First-principles data

At the the study of a defect in DD-RSH-CAM (with r2SCAN+rVV10's lattice and size correction) level, Li on In's site in zinc-blende InP (space group F-43m) shows a defect's deepest level by DD-RSH-CAM, from the nearer band edge of 0.59 eV.

At the the study of a defect in DD-RSH-CAM (with r2SCAN+rVV10's lattice and size correction) level, As on Zn's site in ZnIn2SnAs4 (space group I-42m) shows a defect's deepest level by DD-RSH-CAM, from the nearer band edge of 0.20 eV.

According to the study of a defect in DD-RSH-CAM (with r2SCAN's lattice and size correction), an aluminum interstitial in YAG (yttrium aluminium garnet) has a defect's deepest level by DD-RSH-CAM, from the nearer band edge of 1.65 eV.

According to the study of a defect in DD-RSH-CAM (with r2SCAN+rVV10's lattice and size correction), interstitial Al in Zn4Te3Se (space group P-43m) has a defect's deepest level by DD-RSH-CAM, from the nearer band edge of 0.91 eV.

According to the study of a defect in DD-RSH-CAM (with r2SCAN+rVV10's lattice and size correction), interstitial Al in Cd3TeS2 (space group Fdd2) has a defect's deepest level by DD-RSH-CAM, from the nearer band edge of 0.47 eV.

According to the study of a defect in DD-RSH-CAM (with r2SCAN+rVV10's lattice and size correction), the nickel interstitial in orthorhombic silicon diarsenide has a defect's deepest level by DD-RSH-CAM, from the nearer band edge of 0.33 eV.

At the the study of a defect in DD-RSH-CAM (in r2SCAN's lattice) level, a gallium interstitial in cubic Ga8As7P (space group F-43m, #216) shows a defect's deepest level by DD-RSH-CAM, from the nearer band edge of 0.07 eV.

According to the study of a defect in DD-RSH-CAM (with r2SCAN+rVV10's lattice and size correction), a sulfur-site vacancy in orthorhombic Ba2AsS3I (space group Pnma, #62) has a defect's deepest level by DD-RSH-CAM, from the nearer band edge of 1.98 eV and an anion vacancy's donor level below the conduction-band bottom, by DD-RSH-CAM of 2.15 eV.

According to the study of a defect in DD-RSH-CAM (in r2SCAN+rVV10's lattice), an arsenic interstitial in rhombohedral GeAs2Te4 (space group R-3m, #166) has a defect's deepest level by DD-RSH-CAM, from the nearer band edge of 0.08 eV.

According to the study of a defect in DD-RSH-CAM (on r2SCAN's structures), antisite oxygen on the magnesium sublattice in monoclinic Mg5ZnO6 (space group C2/m, #12) has a defect's deepest level by DD-RSH-CAM, from the nearer band edge of 3.21 eV.

At the the study of a defect in DD-RSH-CAM (with r2SCAN's lattice and size correction) level, interstitial V in Hg2CdZnS4 (space group I-42m) shows a defect's deepest level by DD-RSH-CAM, from the nearer band edge of 0.87 eV.

According to the study of a defect in DD-RSH-CAM (with r2SCAN+rVV10's lattice and size correction), the aluminum interstitial in monoclinic BiIn2GaS6 (space group P2_1/m, #11) has a defect's deepest level by DD-RSH-CAM, from the nearer band edge of 1.49 eV.